Computed values

formula & case & method & remark & ΔE_seg from a substitutional site in bulk RhAl (negative = attractive) [eV] \\
\hline
Al-site Ru at the [1-10] symmetric tilt Σ3 (112) grain boundary in CsCl-type RhAl & substitutional at an Al site 1.3 Å from the GB plane, one solute per 0.87 nm² & r2SCAN meta-GGA & not checked against measurements; a lower, rearranged form isn't counted & -0.92 \\